Simulation summary

| Crystal | Space group | Case | Theory | Result |
|---|---|---|---|---|
| Nb2CrRu | P4/mmm | (110) surface, 8.7 Å film | MACE-MPA-0 (machine-learned potential) | specific surface energy 2.06 J m⁻² |
| orthorhombic MgSr₂Sb₂ | #36 | (100) face, 4.7 Å film | HSE06 hybrid DFT | calculated band gap E_g 1.00 eV |
| tetragonal AlPtRh₂ | #119 | - | HISS | mean density of states in a window of roughly ±0.4 eV centred on E_F 0.647 states/eV per atom |
| rhombohedral AlYCO | #166 | - | DFT (PBEsol) | V/N 13.2 A^3/atom |
| monoclinic Y₂OS₂ | #14 | (001) face, 6.7 Å film | DFT-LDA | conduction band minimum below the vacuum level 3.85 eV |
| tetragonal VNb₃Ta₄ | #123 | - | r2SCAN meta-GGA | lattice constant a 3.268 Å; lattice constant c 13.09 Å |
| orthorhombic MnRbO₄ | #62 | Tc replacing Mn, 1 in 4 | r2SCAN-L | calculated maximum gap around the Fermi energy 2.105 eV; calculated occupied-unoccupied gap 2.105 eV |
| orthorhombic ZrAl₄SiO₁₀ | #38 | - | DFT (PBEsol) | V/N 10.2 A^3/atom |